DFT results

## Ag2CuAlSe4 (I-4, #82), neutral vacancy on the Ag sublattice (V_Ag) (site 1 of 2), 32-atom host supercell, chemical potentials taken from the elemental phases
HSE06 results
remark: doubtful: it includes the strain energy of another functional's geometry
formation energy: 1.66 eV

## RuPt2 (I4/mmm, #139)
r²SCAN results
electronic density of states near the Fermi level (within about 0.4 eV): 1.293 states/eV per atom

## ScCrS3 (R-3, #148), Ca atom occupying a Sc lattice site (Ca_Sc), 1 of 6 replaced
PBEsol results
M_tot per cell: 17 μB
highest spin magnetic moment among all atomic sites: 2.655 μB

## AgAlSiS4 (I-4, #82), Pb atom occupying an Al lattice site (Pb_Al), 1 of 5 replaced
LDA results
M_tot per cell: 0.920 μB
highest spin magnetic moment among all atomic sites: 0.151 μB

## Co2Cu5Al (R-3m, #166)
PBEsol results
bulk modulus B0: 168 GPa

## Ag4Sn (I4/m), (110) surface, 13.8 Å film
r²SCAN results
work function: 3.96 eV

## LaEu2Al6Ge6 (P-31m, #162)
PBEsol results
electronic density of states near the Fermi level (within about 0.4 eV): 0.980 states/eV per atom
spin polarization near the Fermi level: 78.99 %
highest spin magnetic moment among all atomic sites: 6.527 μB
alloy formation enthalpy from the P-3m1 parent compounds EuAl2Ge2 and LaAl2Ge2: -3.393 meV/atom

## InAl2NP2 (I-4m2)
r²SCAN results
calculated lowest direct bandgap: 0.674 eV

## ScZr2Zn6, film, in (10-10) orientation,, t_film ≈ 13 Å, surface ∥ parent {11-20}_hex, Mg replacing the outermost Zn
LDA results
work function: 3.51 eV

## Hf2Zr3Al (Amm2)
r²SCAN results
electronic density of states near the Fermi level (within about 0.4 eV): 0.810 states/eV per atom
alloy formation enthalpy from the P-62m parent compounds Hf5Al and Zr5Al: 2.602 meV/atom

## Cd2Hg2STe3 (R3m), (11-20) surface, 9.0 Å film
HSE06 results
ionization potential: 5.71 eV

## Ta2Fe3Ga (P63/mmc, #194)
r2SCAN+rVV10 results
calculated Eg: 0.00 eV

## Y2PdGa7 (P-4m2, #115), neutral vacancy on the Ga sublattice (V_Ga) (site 5 of 5), supercell of 30 atoms
r²SCAN results
electronic density of states near the Fermi level (within about 0.4 eV): 0.309 states/eV per atom

## brannerite (UTi2O6), Sc atom occupying a Ti lattice site (Sc_Ti), 1 of 8 replaced
r²SCAN results
M_tot per cell: 7 μB
highest spin magnetic moment among all atomic sites: 1.756 μB

## Ba4Cd4P4Br3Cl (R3m, #160)
HSE06+D3(BJ) results
calculated Eg: 2.03 eV

## Sr2CaIr (Pnma, #62), Fe atom occupying an Ir lattice site (Fe_Ir), 1 of 8 replaced
r2SCAN+rVV10 results
electronic density of states near the Fermi level (within about 0.4 eV): 0.560 states/eV per atom
spin polarization near the Fermi level: 3.16 %
M_tot per cell: 2.359 μB
highest spin magnetic moment among all atomic sites: 2.933 μB